Calculated properties

interstitial H in amorphous In-Nb oxide (In:Nb = 5:1) was studied in HSE06 (remark: a learned potential made the glass; not checked against measurements; leaves out levels buried in the valence band; some of its traps are shallow in r2SCAN, and may ionise in a larger cell), where its site-to-site standard deviation of the filled KS defect state, q = -1, hydroxyl plus two trapped electrons equals 0.30 eV.
Vacancy-mediated migration of niobium in ruthenium monosilicide in Pm-3m (substitutional on the Si site, paired with a Si vacancy, chemical potentials limited by the elemental phases or spontaneous vacancy formation, competing compounds neglected) was studied in optB86b-vdW on r2SCAN geometries (remark: the same calculation in r2SCAN missed its lab check; may not be converged with the cell's size; diffusion in real samples may be far faster), where its diffusion activation energy at the equilibrium vacancy concentration under Ru-rich conditions equals 3.50 eV and its diffusion activation energy at the equilibrium vacancy concentration under Si-rich conditions equals 4.10 eV.
A substitutional potassium impurity at the niobium site (K(Nb)) in ferroelectric lithium niobate in R3c was studied in r2SCAN, where its distance between K and its nearest neighbor O in the +4 charge state equals 2.54 angstrom, its off-centre displacement of the K atom at charge +4 equals 0.55 angstrom, its distance between K and its nearest neighbor O in the +2 charge state equals 2.58 angstrom, its off-centre displacement of the K atom at charge +2 equals 0.48 angstrom, its distance between K and its nearest neighbor O in the 0 charge state equals 2.39 angstrom and its off-centre displacement of the K atom at charge 0 equals 0.48 angstrom.
An O atom (bonded to 2 Ga and 1 Zn; 3.63 Å from the defect) at interstitial H (charge -1; as a hydroxyl; nearest metals Zn at 2.3 Å, Zn at 2.4 Å, Zn at 2.4 Å, Zn at 2.7 Å and Ga at 2.9 Å) in amorphous Ga-Zn oxide (Ga:Zn = 1:2) was studied in r2SCAN (remark: such values missed their lab check; a learned potential made the glass; it may ionize in a larger cell; metals trap two of the electrons, and in HSE06 such forms are almost never as stable as charge +1; includes a lasting rearrangement of the glass), where its C_Q (e²qQ/h) of ¹⁷O equals 5.11 MHz and its EFG asymmetry parameter η equals 0.50.
Within ωB97X-D3(BJ), the reactant complex of the gas-phase ligand exchange Ti(N(CH3)2)2Cl2 + AlH3 → TiH(N(CH3)2)2Cl + AlH2Cl (singlet) is found to have a r_Al–Cl (bond formed during the reaction) of 4.22 angstrom and a Mayer bond order (MBO) of the Al–Cl bond created during the reaction of 0.00.
An In atom (bonded to 6 O; 3.77 Å from the defect) at an O vacancy holding one H (charge -1; as H on metal; the missing O was bonded to 1 In and 3 Zn; nearest metals Zn at 1.7 Å, Zn at 1.9 Å, Zn at 2.0 Å, In at 2.4 Å and Zn at 3.6 Å) in amorphous oxide with a metal composition of In:Ga:Zn = 1:1:4 was studied in LAK on r2SCAN geometries (remark: such values missed their lab check, which had only other elements; a learned potential made the glass; it may ionize in a larger cell; metals trap two of the electrons, and in HSE06 such forms are almost never as stable as charge +1; includes a lasting rearrangement of the glass), where its quadrupole coupling constant C_Q of ¹¹⁵In equals 245 MHz.
An O atom (bonded to 3 Ga; 3.88 Å from the defect) at an O vacancy (charge 0; the missing O was bonded to 3 Ga; nearest metals Ga at 1.4 Å, Ga at 1.7 Å, Ga at 2.8 Å, Ga at 3.1 Å and Ga at 3.3 Å) in In-Ga-O in the amorphous phase (In:Ga at. ratio 1:5) was studied in r2SCAN (remark: such values missed their lab check; a learned potential made the glass; includes a lasting rearrangement of the glass), where its C_Q (e²qQ/h) of ¹⁷O equals 6.15 MHz and its EFG asymmetry parameter η equals 0.34.
Within B3LYP-D4/C-PCM, the third intermediate in the aqueous cleavage of the Si-N bond of Si(OH)F2-NHSiH3 (a cluster model of silicon nitride) by HO2⁻ (keeping its O-O bond) (3 further explicit waters, etchant at 1 mol/L, associative path; at this point: adduct) is found to have a Si(central)–N(leaving) bond length of 2.061 angstrom.
Within r2SCAN+rVV10, the band of the rock of CH2 bonded to C and N (mixed with the rock of CH3 bonded to C; rock of CH3 bonded to N; the higher in wavenumber of 2 such; one mode per cell) at the reacting site before the step O-H* + (O)2Hf(NEtMe)2* → (O)3Hf(NEtMe)* + HNEtMe (earlier: Hf(NEtMe)4 binds at O-H and loses NEtMe as HNEtMe, then the grafted group loses NEtMe as HNEtMe to another O-H) on OH-terminated amorphous SiO2 (4.1 OH nm⁻²) (lateral cell size 1.5 nm²) (remark: not checked against measurements; one small patch, and a learned potential made the glass) is found to have an infrared intensity per cell for polarization perpendicular to the surface of 0.0 km/mol.
an isolated Pt adatom on H-terminated Si(100)-(2×1) (one H per dimer atom) was studied in rev-vdW-DF2 (remark: the same calculation in r2SCAN+rVV10 missed its lab check on metal adatoms; the adatom is metastable, as it's lower once it enters or rearranges the surface), where its atomic adsorption energy with respect to the isolated atom (negative means binding) equals -4.991 eV.
Within LAK on r2SCAN geometries, a Zn atom (bonded to 5 O; to 4 O without the defect; 3.73 Å from the defect) at an O vacancy (charge +2; the missing O was bonded to 4 In; nearest metals In at 2.0 Å, In at 2.2 Å, In at 2.3 Å, In at 2.3 Å and Ga at 3.4 Å) in amorphous oxide with a metal composition of In:Ga:Zn = 10:1:1 (remark: such values missed their lab check; a learned potential made the glass; the sign means little, as η is near 1) is found to have a ⁶⁷Zn NQCC (C_Q) of -16.4 MHz.
Within PBEsol, W diffusion along the coincidence-site-lattice interface between Rh(111) and Al-terminated α-Al2O3(0001) (near-coincidence 3:1 cell, rotated through 30°, Al2O3 layer under -2.2% and -2.2% in-plane strain) (remark: the same calculation in r2SCAN missed its lab check; an idealized interface; the cell's two interfaces act on each other across the thin layer) is found to have a substitutional tungsten energy relative to the most stable tungsten state there of 0.00 eV and a substitutional tungsten–rhodium vacancy pair energy relative to the most stable tungsten state there of 0.96 eV.
Within HSE06 on r2SCAN geometries, an O atom (bonded to 2 In and 2 Zn; 3.30 Å from the defect) at interstitial H (charge -1; as H on metal; nearest metals Zn at 1.7 Å, Zn at 1.8 Å, Zn at 2.4 Å, Zn at 3.0 Å and Zn at 3.3 Å) in In-Zn-O in the amorphous phase (In:Zn at. ratio 1:3) (remark: such values missed their lab check; a learned potential made the glass; it may ionize in a larger cell; usually not the lowest form at this charge) is found to have a C_Q (e²qQ/h) of ¹⁷O of 2.07 MHz.
Within B3LYP-D4/C-PCM, the second transition state in the aqueous cleavage of the Si-C bond of Si(OH)2-CH2 in the ring Si(OH)2CH2(SiH2CH2) (a cluster model of SiC or SiCO) by HF2⁻ (3 further explicit waters, etchant at 1 mol/L, associative path; at this point: Si-C breaks and 2 H transfers) is found to have a Si(central)–C(leaving) bond length of 2.619 angstrom and an imaginary-mode frequency νi (magnitude) of 202 cm⁻¹.
Within r2SCAN, an O atom (bonded to 1 In, 1 Ga and 1 Zn; to 2 In, 1 Ga and 1 Zn without the defect; 3.47 Å from the defect) at an O vacancy holding two H (charge 0; as two H on metals; the missing O was bonded to 3 In and 1 Ga; nearest metals Ga at 1.9 Å, In at 2.3 Å, In at 2.4 Å, In at 2.8 Å and Zn at 3.3 Å) in InGaZnO4 in a low-density amorphous state at 5.53 g/cm³ (remark: such values missed their lab check; a learned potential made the glass; includes a lasting rearrangement of the glass) is found to have a C_Q (e²qQ/h) of ¹⁷O of 3.51 MHz and an EFG asymmetry parameter η of 0.67.
An O atom (bonded to 3 Ga; 3.17 Å from the defect) at an O vacancy (charge 0; the missing O was bonded to 2 Ga; nearest metals Ga at 1.4 Å, Ga at 1.6 Å, Ga at 2.7 Å, Ga at 3.6 Å and Ga at 3.6 Å) in Ga2O3 in the amorphous state was studied in r2SCAN (remark: such values missed their lab check; a learned potential made the glass), where its C_Q (e²qQ/h) of ¹⁷O equals 4.75 MHz and its EFG asymmetry parameter η equals 0.21.